Computed values

At the PBE level, TiSiO4 (P-6m2, hexagonal) ([1-100] axis strained uniaxially by +3%) shows a ΔE vs. the undeformed cell of 4.468 meV atom⁻¹ and a uniaxial tensile stress (negative in compression) of 2.349 GPa. According to HSE06@PBE, SnAl2SrO6 (R32, rhombohedral) has a calculated Eg of 2.19 eV. According to rev-vdW-DF2, paraelectric NbLiO3 (+1.5% isotropic strain within the (0001) plane) has a calculated direct band gap of 2.503 eV. In the lab, unstrained NbLiO3 (R3c) shows a smallest direct gap of 4.3 eV (single crystal, 298 K, direct transition). According to SevenNet-0+D3(BJ) (machine-learned potential), Mg2ZnCl6 (C2/m) (+2% biaxial strain in the (100) plane) has a V/N of 22.7 Å^3/atom. At the PBE+D3(BJ) level, Mo2S3Se (P-3m1) (+3% biaxial strain in the (0001) plane) shows an electron effective mass m* of 0.58 m₀. At the HSE06 level, wurtzite GaAs shows a calculated Eg of 0.97 eV. Experiment gives GaAs (zincblende, F-43m) a band gap of 1.4 eV. According to r2SCAN+SOC, YSc2AlN4 (I4/mmm) has a directionally averaged hole effective mass (harmonic mean) of 0.442 m₀. According to r2SCAN, Sc5AlN6 (C2/m) has a directionally averaged hole effective mass (harmonic mean) of 0.389 m₀. At the PBEsol level, NbTiSr2O6 (P4/mmm, tetragonal) (remark: doubtful: it includes the strain energy of another functional's geometry) shows a heat of formation of -3.10 eV atom⁻¹. At the rSCAN level, KNaSbNbO6 (Pmmm) (remark: doubtful: it includes the strain energy of another functional's geometry) shows a heat of formation of -2.23 eV atom⁻¹. At the optB86b-vdW level, Pb2Pt (P31m, trigonal) shows a D(E) averaged from about 0.4 eV below to about 0.4 eV above EF of 0.524 states/eV per atom. According to PBEsol, VTiO4 (P-42_1m, tetragonal) (+3% isotropic strain within the (100) plane) (remark: doubtful) has a ΔE vs. the undeformed cell of 16.55 meV atom⁻¹. At the PET-OMat-S (machine-learned potential) level, FeCu6GeS8 (F-43m, cubic) (external pressure of 5 GPa) shows a V/N of 16.9 Å^3/atom. At the PBEsol level, TiO2 (P6_222, hexagonal) (remark: without LO-TO splitting) shows an ω_max(Γ) of 975 1/cm. In the lab, TiO2 (rutile, P42/mnm) shows a highest zone-centre phonon of 826 cm⁻¹ (Raman-active B2g mode). At the PBE level, AlNi4Ge (Pmc2_1, orthorhombic) shows a highest spin moment of any atom of 0.000 μB. At the PBE level, SnSi2O6 (C2, monoclinic) shows a heat of formation of -2.31 eV atom⁻¹. At the WC level, FeSi-type CoGe (external pressure of 6 GPa) shows a V/N of 11.7 Å^3/atom. According to vdW-DF-C09, Ba2La2CdO6 (I4/mmm) (remark: doubtful: it includes the strain energy of another functional's geometry) has a heat of formation of -2.71 eV atom⁻¹. According to MACE-MPA-0 (machine-learned potential), Ni3Pt (Cmmm, orthorhombic) has a heat of formation of -0.04 eV atom⁻¹. According to r2SCAN+rVV10, BaSnS2 (P21/c) (+2% uniaxial strain along [010]) has an electron effective mass m* of 0.62 m₀. According to PBE, Al5AuW2 (P4/mmm, tetragonal) has a V/N of 15.7 Å^3/atom. According to GFN1-xTB (tight binding), ordered In0.25Ga0.75N (P3m1, trigonal) ([0001] axis strained uniaxially by -2%) has a ΔE vs. the undeformed cell of 2.896 meV atom⁻¹ and a uniaxial tensile stress (negative in compression) of -3.308 GPa. According to mBJ+SOC, wurtzite InN (P63mc) has a calculated Eg of 0.71 eV. Experiment gives it a band gap of 0.7 eV (300 K, direct). According to revTPSS, Zn3Mn (P-6m2, hexagonal) (remark: not the ground state; doubtful: it includes the strain energy of another functional's geometry) has a heat of formation of 0.04 eV atom⁻¹.